First-principles data

In₂O₃ (cubic, Ia-3) with a substitutional Ga content of 9.5×10²⁰/cm³ (3.12% of In lattice sites), periodic array of neutral dopants, site beside 6 O, at the undoped r2SCAN lattice, site symmetry -3, no spin-orbit coupling
functional: LAK on r2SCAN geometries
remark: not checked against measurements; another form is close in energy, and other methods may prefer it
theoretical occupied–unoccupied gap of the doped cell on the sampled k-grid: 1.877 eV

clean (2 × 1) Si(001) surface, band of the Si-H stretch of SiH bonded to three Si (one mode per cell) at the reacting site after the step BH3(g) → BH2* + H* (at the two atoms of one dimer (bare Si and bare Si)), 2.4 nm² cell
functional: r2SCAN+rVV10
remark: the product may have lower forms
average length of the stretching bonds: 1.498 Å
bond-projected interatomic force constant in Cartesian coordinates: 15.5 eV/Å²

Mo(110) clean surface, reaction WF5* → WF4* + F* (further dissociation; following WF6 → WF5* + F*; the grafted W is bonded to four Mo of the surface), 1.12 nm² cell
functional: r2SCAN+rVV10
transition-state Bader charge of the reacting Mo atom: 0.03 e
transition-state Bader charge of the reacting W atom: 1.85 e
transition-state Bader charge of the reacting F atom: -0.71 e

gaseous SbHF2, name: difluorohydridoantimony
functional: r2SCAN-D4//ωB97X-D3(BJ)
remark: not checked against measurements
vertical ionization energy: 10.66 eV
adiabatic ionization potential with rearrangement of the cation: 9.34 eV
adiabatic electron affinity (EA_a): 1.15 eV
vertical electron detachment energy of the anion: 2.86 eV

wurtzite AlN (P6₃mc), C interstitial (Cᵢ), in its lowest form at each charge
functional: HSE06
remark: not checked against measurements
relaxation volume (charge state +1, electron reservoir at the VBM): 13.3 Å³
defect relaxation volume in charge state +1 at E_F = E_CBM: 20.2 Å³
slope of defect formation energy vs. (001) biaxial tensile strain, charge state +1, Fermi level at VBM: -151 meV/%
strain derivative of the defect formation energy for uniaxial stress along [100] (tensile strain positive), charge state +1, E_F at the VBM, minimum over defect orientations: -67 meV/%
strain coefficient of the formation energy (tension positive) for uniaxial loading along [100] with free lateral relaxation, most positive over orientations, charge +1, Fermi level at E_V: -26 meV/%

gaseous ReOF, name: fluorooxorhenium
functional: ωB97M-V//ωB97X-D3(BJ)
remark: not checked against measurements
vertical ionization energy: 9.34 eV
AIE: 9.28 eV
vertical electron affinity: 1.94 eV
adiabatic electron affinity (EA_a): 2.23 eV
vertical electron detachment energy of the anion: 2.36 eV

aqueous complex formation ([Ru(H₂O)₆]^2+ + C₃H₂O₄^2- = [Ru(C₃H₂O₄)(H₂O)₄] + 2 H₂O), ligand, in any protonation state: malonate
functional: ωB97M-V/C-PCM//B3LYP-D4 with no outer waters
remark: the same calculation in ωB97M-V/SMD missed its lab check
binding constant expressed as log10 K at 25 °C: 21.4

gas-phase reaction BCl2(NMe2) → BCl2 + NMe2
functional: PBE0-D3(BJ)
remark: not checked against measurements
BDE at 298 K: 505.8 kJ mol⁻¹
entropy change of the reaction at 298 K and 1 bar: 196 J/(mol K)

gas-phase reaction SeH(OtBu) → Se + tBuOH
functional: ωB97M-V//PBE0-D3(BJ)
remark: not checked against measurements
enthalpy of reaction at 298 K: 86.6 kJ mol⁻¹
ΔG_r at 298 K and 1 bar: 50 kJ mol⁻¹
ΔG_r at 500 K and 1 bar: 24 kJ mol⁻¹
ΔG_r at 700 K and 1 bar: -1 kJ mol⁻¹

the reaction AlH(N(CH3)2)2* → AlH(N(CH3)2)* + N(CH3)2* on Al/Ni-terminated NiAl(110)
functional: harmonic transition-state theory on rev-vdW-DF2
remark: this method missed its lab check on barriers
log10(k_1/s⁻¹), forward step, T = 200 °C: 1.8
log10(k_1/s⁻¹), forward step, T = 300 °C: 3.9
log10(k_1/s⁻¹), forward step, T = 400 °C: 5.4
log10 of the reverse reaction rate per site in s⁻¹ at unit coverages and 300 °C: 9.3
log10 of the fraction of gas-phase collisions with the surface that lead to reaction at 300 °C: 0.0

rock-salt TiN (Fm3̄m), diffusion of N-site F via N vacancies, path: the lowest for long-range travel
functional: r2SCAN
remark: a rival form or path lies close; not checked against measurements
ΔP_min, lowest principal value of the transition-state elastic dipole tensor less the orientational average of the ground-state one (P > 0 for expansion): 3.0 eV
intermediate principal value of the saddle-point elastic dipole tensor relative to the orientation-averaged ground state (positive = expansive): 8.4 eV
largest eigenvalue of ΔP_ij = P_ij(saddle) − ⟨P_ij(ground state)⟩ averaged over orientations (positive for lattice expansion): 17.7 eV

a-SiO₂ surface at a coverage of 4.1 OH/nm², band of the Si-O stretch of OH bonded to Si (mixed with the motion of the slab's own bonds; the lower in wavenumber of 2 such; one mode per cell) at the reacting site before the step O-H* + SiPh(OMe)3 → O-SiPh(OMe)2* + MeOH, 1.5 nm² cell
functional: PBEsol
remark: not checked against measurements; one small patch, and a learned potential made the glass; less sure, as it couples to atoms that were held
out-of-plane IR intensity per cell: 6.9 km/mol

gaseous AlMe2(NCO), name: (isocyanato)dimethylaluminium
functional: ωB97M-V without VV10//ωB97X-D3(BJ)
electric dipole moment: 3.06 D

polar orthorhombic (Pca21) ZrO2 with Ca on 3.12% of the cation sites and compensating vacancies on 1.56% of the O sites, (001) film at -3% biaxial strain, one quasi-random Zr31CaO63 cell, single domain, axis 1 the long one and 3 along the polarization as counted from fluorite
functional: r2SCAN
remark: not checked against measurements
elastic constant C44: 87 GPa
elastic constant C55: 92 GPa
elastic constant C66: 135 GPa

InGaZnO₄ quenched into the amorphous state at 270 K ps⁻¹, Zn atom (with a share of the trapped electrons; neighbours O at 1.91, 1.94 and 2.07 Å; nearest metal In at 2.66 Å; 1.99 Å from the defect) at an O vacancy holding one H (charge -1; as H on metal; the missing O was bonded to 1 In and 3 Zn; nearest metals In at 1.6 Å, In at 1.8 Å, Zn at 2.0 Å, Zn at 3.6 Å and In at 3.9 Å)
functional: LAK on r2SCAN geometries
remark: such values missed their lab check; a learned potential made the glass; metals trap two of the electrons, and in HSE06 such forms are almost never as stable as charge +1; includes a lasting rearrangement of the glass; the sign means little, as η is near 1
C_Q (e²qQ/h) of ⁶⁷Zn: -15.9 MHz
EFG asymmetry parameter η: 0.96

yttrium aluminum nitride YAl₃N₄ (Cm), In-for-Al substitution (In_{Al}), an ordered alloy, on the 2a site with 4 N neighbours at a mean 1.96 Å
functional: HSE06
remark: this charge state isn't settled
nearest-neighbour distance d_NN of In (neighbour: N), charge +1: 2.13 Å
magnitude of the In displacement from its lattice site for defect charge +1: 0.08 Å
nearest-neighbour distance d_NN of In (neighbour: N), charge 0: 2.15 Å
magnitude of the In displacement from its lattice site for defect charge 0: 0.05 Å
nearest-neighbour distance d_NN of In (neighbour: N), charge -2: 2.26 Å
magnitude of the In displacement from its lattice site for defect charge -2: 0.13 Å

lutetium silicide LuSi (Cmcm), O interstitial (Oᵢ)
functional: PBEsol + defect scattering theory
remark: not checked against measurements
orientationally averaged specific residual resistivity (dilute limit): 27.3 μΩ cm per at.%

[Zn(H₂O)₆]²⁺ + HO₂⁻ = [Zn(HO₂)(H₂O)₅]⁺ + H₂O (aqueous), ligand, in any protonation state: peroxide
functional: PBE0-D3(BJ)/SMD//B3LYP-D4 with 12 explicit outer waters
remark: the same calculation in ωB97M-V/SMD missed its lab check; the method's mean absolute error on like measurements is 2.2 log units
binding constant expressed as log10 K at 25 °C: 4.7

lithium lanthanum germanide Li₄La₃Ge₄ (Immm), r2SCAN structure, axes a < b < c
functional: PBEsol
ballistic conductance per unit area across the (001) plane: 0.179 ×10¹⁵ S/m²
ballistic conductance per unit area across the (100) plane: 0.263 ×10¹⁵ S/m²
ballistic conductance per unit area across the (010) plane: 0.144 ×10¹⁵ S/m²
ballistic conductance per unit area across the (110) plane: 0.245 ×10¹⁵ S/m²
ballistic conductance per unit area across the (101) plane: 0.260 ×10¹⁵ S/m²
ballistic conductance per unit area across the (011) plane: 0.169 ×10¹⁵ S/m²

elementary step (CH₃)₃CNH₂* + * → CH₃C(CH₂)(CH₃)NH₂* + H* on W(110)
functional: harmonic transition-state theory on optB88-vdW//rev-vdW-DF2
remark: the same calculation in rev-vdW-DF2 missed its lab check on barriers
log10(k_1/s⁻¹), forward step, T = 200 °C: 6.3
log10(k_1/s⁻¹), forward step, T = 300 °C: 7.3
log10(k_1/s⁻¹), forward step, T = 400 °C: 8.1
log10 of the reverse reaction rate per site in s⁻¹ at unit coverages and 300 °C: 2.5
log10 of the fraction of gas-phase collisions with the surface that lead to reaction at 300 °C: 0.0

solid Ba(diglyme)(C2H12B2N)2 (C2H12B2N has SMILES [BH3-][N+]([BH3-])(C)C), molecular crystal, space group Pnma, 4 formula units per primitive cell, hypothetical packing copied from the Ca analogue
functional: rev-vdW-DF2
density: 1.274 g cm⁻³
smallest unit cell dimension: 10.350 Å
length of the second-longest crystallographic axis: 11.113 Å
maximum lattice parameter, max(a, b, c): 18.807 Å

polar orthorhombic (Pca21) Hf0.5Zr0.5O2 with Al on 6.25% of the cation sites and compensating vacancies on 1.56% of the O sites, stress-free, one quasi-random Hf15Zr15Al2O63 cell, uniform polarization reversal with the polar and spacer layers swapping roles
functional: HSE06 on r2SCAN+rVV10 geometries
remark: not checked against measurements
polarization switching barrier: 40.6 meV per formula unit

solid Sc(C5Me5)(C4H14NSi2)2 (C4H14NSi2 has SMILES C[SiH](C)[N-][SiH](C)C), molecular crystal, space group P-1, 2 formula units per primitive cell, an ordered model of a disordered crystal
functional: r2SCAN+rVV10//rev-vdW-DF2
remark: the same calculation in rev-vdW-DF2 missed its lab check on differences between like compounds
static energy of sublimation ΔE_sub, phonons and molecular vibrations excluded: 136.4 kJ mol⁻¹
ΔH_subl at 298 K (est., static energy less 2RT): 131.4 kJ mol⁻¹

Gd/Ta co-doped tetragonal ZrO₂ (P42/nmc) with 3.12% Gd and 3.12% Ta on the cation sites, stress-free, one quasi-random Zr30GdTaO64 cell
functional: HSE06 on r2SCAN+rVV10 geometries
remark: the same calculation in r2SCAN+rVV10 missed its lab check
total energy relative to the ferroelectric orthorhombic phase (Pca21): 28.4 meV per formula unit

the gas-phase ion-pair formation e⁻ + B(SiH3)2 → B(SiH3)⁺ + SiH3⁻ + e⁻
functional: CCSD(T)//ωB97X-D3(BJ)
remark: not checked against measurements
0 K thermochemical threshold energy: 10.07 eV

reaction Ru(Me-amd)2* → Ru(Me-amd)* + Me-amd* on Ru(10-11), Me-amd: N,N'-dimethylacetamidinate
functional: r2SCAN+rVV10//rev-vdW-DF2
remark: the same calculation in rev-vdW-DF2 missed its lab check; a much lower path may exist; DFT didn't follow the whole path
reaction barrier measured from the adsorbed reactant: 1.69 eV

bilayer of MoSSe (S-Mo-Se from the bottom) on WSe2 midway between AbA BaB and AbA CbC stacking, sites lettered from the bottom, anions in capitals, strained to a common lattice
functional: rev-vdW-DF2 in Quantum ESPRESSO on VASP's geometries
remark: not checked against measurements; sensitive to the choice of valence shells
energy difference ΔE with respect to the AbA BaB stacking order: 21.04 meV per unit cell

bare (1̄11) surface of monoclinic HfO₂, N atom (bonded to 2 C and Hf, and to Hf of the surface; one of 2 alike) of intact adsorbed Hf(NMe2)4, coverage 0.76 per nm²
functional: HSE06 ΔSCF on r2SCAN+rVV10 geometries
remark: not checked against measurements
core-level shift (CLS) of N 1s referenced to the N atom with 2 C and one Hf as nearest neighbors in an isolated Hf(NMe2)4 molecule: -0.10 eV

aqueous Si-H hydrolysis of the SiGe model cluster SiH(GeH₃)₂-H by H2O, 3 further explicit waters, in pure water, direct path with no adduct
functional: PBE0-D3(BJ)/SMD//B3LYP-D4
remark: this method missed its lab check
ΔG‡ at 25 °C (maximum rise in G from the reactants or any prior minimum): 123.1 kJ mol⁻¹
lg(k/s⁻¹) per bond from Eyring theory in pure H2O at 25 °C: -8.8

the first intermediate in the aqueous cleavage of the Si-F bond of Si(OSiH3)(OH)2-F (a cluster model of fluorinated SiO2) by water, 3 further explicit waters, in pure water, associative path; at this point: adduct
functional: ωB97M-V/SMD//B3LYP-D4
Si-F WBO (bond to leaving group): 0.50
net atomic charge of the silicon centre from intrinsic atomic orbitals: 1.92 e
leaving-fluorine IAO charge: -0.64 e

amorphous In-Ga oxide (In:Ga = 1:1), O atom (bonded to 2 In and 1 Ga; 3.55 Å from the defect) at interstitial H (charge +1; as a hydroxyl; nearest metals In at 2.6 Å, Ga at 2.8 Å, In at 2.8 Å, Ga at 3.0 Å and Ga at 3.0 Å)
functional: LAK on r2SCAN geometries
remark: such values missed their lab check; a learned potential made the glass
oxygen-17 quadrupolar coupling C_Q: 4.73 MHz

SiH4 adsorbed on Si0.5Ge0.5(100)-(2×1), with one H on each dimer atom, coverage 0.82 per nm², intact
functional: RPBE-D3//r2SCAN+rVV10
remark: not checked against measurements; one random arrangement of the alloy
ΔE_ads (negative means binding): -0.20 eV